Compound; Symmetry; System; Functional; VBM depth below vacuum [eV]
tetragonal Mg2CuInS4(100) slab; I-42m, #121; 14.0 Å thick film; HSE06; 5.77